Computed values

hydroxylated α-cristobalite SiO2(101) with 4.9 single silanols per nm², reaction O-SiH2(NEt2)* + H2O + H2O → O-SiH2(OH)* + HNEt2 + H2O (co-reactant's ligand exchange; following O-H* + SiH2(NEt2)2 → O-SiH2(NEt2)* + HNEt2; the grafted Si is bonded to one O of the surface), 1.63 nm² cell by RPBE//r2SCAN+rVV10 (remark: not checked against measurements) => co-adsorption energy of both molecules before reaction (negative if bound) -0.58 eV, reaction energy (from the separated reactants to the separated products) -0.86 eV, reaction energy (from the separated reactants to the separated products, at the best site found) -0.90 eV, reaction energy (from the separated reactants to the adsorbed products, before desorption) -0.67 eV, desorption energy of both gaseous products -0.20 eV